Q: What does r2SCAN meta-GGA give for a (10-10)-oriented NbReSi surface (P-62m) (17.9 Å thick layer)?
A: The density of states within about 0.2 eV of the Fermi level is 0.488 states/eV per atom.

Task: estimate the DFT (PBEsol) result for CSi7 (P3m1).
Answer: density of states within about 0.2 eV of the Fermi level 0.106 states/eV per atom

Q: What does DFT (PBE) give for a (001)-oriented Mo surface (Im-3m) (9.5 Å thick layer)?
A: The density of states within about 0.2 eV of the Fermi level is 0.960 states/eV per atom.

Q: What does DFT (PBE) give for a (010)-oriented W2MoGeSi5 surface (Fmm2) (13.6 Å thick layer)?
A: The density of states within about 0.2 eV of the Fermi level is 0.431 states/eV per atom.